Simulation summary

compound & space group & system & theory & surface energy per unit area [J/m2] \\
\hline
Cu$_{2}$InBSe$_{4}$(110) surface & I$\bar{4}$ & - & r2SCAN & 0.3 \\
PbSc2Se4 & Pnma & (100) surface & r2SCAN & 0.4 \\